DFT results

crystal; symmetry; system; measured; theory; remark; result
NbPt2S2Te4; P3m1, No. 156; ε_biax = -1% in the (0001) plane; -; GGA-PBEsol; -; density of electronic states g(E) within roughly 0.2 eV on either side of the Fermi level 0.546 states/eV per atom
delta′-LiAl3; -; -0.75% [111] uniaxial strain; -; LDA; -; "density of electronic states g(E) within roughly 0.2 eV on either side of the Fermi level 0.308 states/eV per atom; ⟨v_F⟩ 12.03 10⁵ m/s; total energy per atom referenced to zero strain 0.272 meV per atom; uniaxial stress σ (positive in tension) -0.839 GPa"
rock-salt nickel hydride; -; -; -; r²SCAN; doubtful; density of electronic states g(E) within roughly 0.2 eV on either side of the Fermi level 0.378 states/eV per atom
Sr2AsH; P4/mmm, No. 123; -; -; r²SCAN; doubtful; density of electronic states g(E) within roughly 0.2 eV on either side of the Fermi level 0.022 states/eV per atom
rock-salt VN; Fm-3m; -; -; GGA-PBE; -; "density of electronic states g(E) within roughly 0.2 eV on either side of the Fermi level 0.851 states/eV per atom; ⟨v_F⟩ 4.220 10⁵ m/s"
Sr2ZrTaO6; P4/mmm, No. 123; lattice fixed to that of Sr2ZrVO6; -; GGA-PBE; -; density of electronic states g(E) within roughly 0.2 eV on either side of the Fermi level 0.159 states/eV per atom
MoSi2-type AlAu2; I4/mmm, No. 139; -; -; GGA-PBE; -; "density of electronic states g(E) within roughly 0.2 eV on either side of the Fermi level 0.239 states/eV per atom; ⟨v_F⟩ 11.64 10⁵ m/s"
YZn; R-3m, No. 166; -; -; GGA-PBEsol; -; "density of electronic states g(E) within roughly 0.2 eV on either side of the Fermi level 1.176 states/eV per atom; ⟨v_F⟩ 3.403 10⁵ m/s; isotropic shear modulus μ (Hill approximation) 23.93 GPa; Hill-averaged Young's modulus 62.63 GPa; E − E(CsCl-type) 245.4 meV per atom; ν_VRH 0.308"
NbZrO4; P-4m2, No. 115; +2.4% biaxial strain parallel to (001), zero out-of-plane strain; -; GGA-PBE; doubtful: the average over energy may be far from the value at the Fermi level itself, and can even change the other way; density of electronic states g(E) within roughly 0.2 eV on either side of the Fermi level 0.648 states/eV per atom
Ba2TiPbO6; P4/mmm, No. 123; at 5 gigapascals; -; GGA-PBE; -; density of electronic states g(E) within roughly 0.2 eV on either side of the Fermi level 0.022 states/eV per atom
AlCu; R-3m, No. 166; +1% [0001] uniaxial strain; -; GGA-PBE; -; "density of electronic states g(E) within roughly 0.2 eV on either side of the Fermi level 0.327 states/eV per atom; ⟨v_F⟩ 9.394 10⁵ m/s; total energy per atom referenced to zero strain 0.823 meV per atom; uniaxial stress σ (positive in tension) 2.103 GPa"
Mn3AlC; Pm-3m, No. 221; -; ordered moment = 1.25 μB (perovskite type, for Mn); GGA-PBEsol; -; "density of electronic states g(E) within roughly 0.2 eV on either side of the Fermi level 0.736 states/eV per atom; spin polarization around the Fermi energy -38.38 %; maximum atom-resolved spin moment 1.288 μB"
titanium nitride; -; -; shear modulus = 210 GPa (polycrystal, 298 K), Young's modulus = 450 GPa (298 K), C11 = 631 GPa (cubic), C12 = 165 GPa (cubic); GGA-PBE; -; "density of electronic states g(E) within roughly 0.2 eV on either side of the Fermi level 0.429 states/eV per atom; ⟨v_F⟩ 6.962 10⁵ m/s; isotropic shear modulus μ (Hill approximation) 187.0 GPa; Hill-averaged Young's modulus 458.5 GPa; C11 583.2 GPa; C12 126.8 GPa"
lanthanum nickel borocarbide; I4/mmm, No. 139; -; -; GGA-PBE; -; density of electronic states g(E) within roughly 0.2 eV on either side of the Fermi level 0.383 states/eV per atom
MoWO5; I4mm, No. 107; -; -; LDA; -; density of electronic states g(E) within roughly 0.2 eV on either side of the Fermi level 0.414 states/eV per atom
rhenium ditelluride; P63/mmc, No. 194; -; -; r²SCAN; -; density of electronic states g(E) within roughly 0.2 eV on either side of the Fermi level 0.806 states/eV per atom
L12 MgAg3; -; ε_biax = +1.5% in the (001) plane; -; LDA; -; "density of electronic states g(E) within roughly 0.2 eV on either side of the Fermi level 0.290 states/eV per atom; ⟨v_F⟩ 12.10 10⁵ m/s"
InNaO; P4/mmm; +1% biaxial strain in the (001) plane; -; GGA-PBE; -; "density of electronic states g(E) within roughly 0.2 eV on either side of the Fermi level 0.215 states/eV per atom; ⟨v_F⟩ 5.847 10⁵ m/s"
Zr5C2N3; C2/m, No. 12; +1.5% [100] uniaxial strain; -; GGA-PBEsol; -; "density of electronic states g(E) within roughly 0.2 eV on either side of the Fermi level 0.278 states/eV per atom; total energy per atom referenced to zero strain 3.546 meV per atom; uniaxial stress σ (positive in tension) 6.254 GPa"
CsB2C6; Amm2, No. 38; -0.8% [010] uniaxial strain; -; LDA; doubtful: the k-mesh, or the interpolation on it, may be too coarse; density of electronic states g(E) within roughly 0.2 eV on either side of the Fermi level 0.223 states/eV per atom
VReS2Te2; P-6m2, No. 187; -; -; PBE+D3(BJ); -; "density of electronic states g(E) within roughly 0.2 eV on either side of the Fermi level 0.668 states/eV per atom; spin polarization around the Fermi energy -22.63 %; maximum atom-resolved spin moment 0.734 μB"
strontium disilicide; R-3m, No. 166; -; -; LDA; -; "density of electronic states g(E) within roughly 0.2 eV on either side of the Fermi level 0.189 states/eV per atom; isotropic shear modulus μ (Hill approximation) 40.80 GPa; Hill-averaged Young's modulus 100.8 GPa; C11 128.6 GPa; C12 47.68 GPa; C13 31.83 GPa"
HfReS2Se2; P-6m2, No. 187; -; -; LDA; -; density of electronic states g(E) within roughly 0.2 eV on either side of the Fermi level 0.447 states/eV per atom
FeCo2NiB2; Cm, No. 8; ε_biax = +2% in the (010) plane; -; WC; doubtful: the average over energy may be far from the value at the Fermi level itself, and can even change the other way; density of electronic states g(E) within roughly 0.2 eV on either side of the Fermi level 1.105 states/eV per atom